Simulation summary

Compound	Symmetry	System	Theory	Remark	Result
monoclinic Ba2Sc2Ag2SeS5	Cm	-	r²SCAN+SOC	-	average electron effective mass 0.56 mₑ
Ni5Al	Cmmm	-1.5% uniaxial strain along [001]	DFT-PBEsol	-	DOS within ~0.2 eV of E_F 1.130 states/eV per atom; spin polarization P close to the Fermi level -43.15 %; maximum local spin moment 0.293 Bohr magnetons; ΔE vs. the undeformed cell 0.980 meV per atom; uniaxial stress (tension positive) -2.002 GPa
orthorhombic ZrTi7C2N2	Imm2	-	LAK	-	DOS within ~0.4 eV of E_F 0.513 states/eV per atom
orthorhombic Ga3SbNAs3	Amm2	-	DFT-HSE06	-	theoretical electronic band gap 0.00 eV
tetragonal ScSbSe	P4/nmm	-	vdW-DF-cx	-	volume 23.4 Å3/atom
hexagonal NbSnS2Se2	P-6m2	-	rVV10	-	lowest zone-center optical phonon frequency (negative if imaginary) 15.74 cm-1
PbSi7C8	F-43m	-	GFN1-xTB (tight binding)	-	theoretical electronic band gap 1.84 eV
monoclinic SrLi2GeS2Se2	C2	-2% (001) biaxial strain	PET-OMat-S+D3(BJ) (machine-learned potential)	-	ΔE vs. the undeformed cell 5.080 meV per atom; mean biaxial stress (tension positive) -1.897 GPa
cubic MgNbRuNi	F-43m	-	DFT-r2SCAN	-	enthalpy of formation -0.19 eV/atom
rhombohedral Nb2PdC	R-3m	-	DFT-PBEsol	without LO-TO splitting	highest optical phonon frequency at Γ 670 cm-1
orthorhombic Ag3Si	Cmmm	-	DFT-PBEsol	-	enthalpy of formation 0.15 eV/atom
RaBi2O6	P-31m	-	r²SCAN+D3(BJ)	-	lowest zone-center optical phonon frequency (negative if imaginary) 72.48 cm-1; mean clamped-ion dielectric constant 3.971; n_∞ (orientational average) 1.993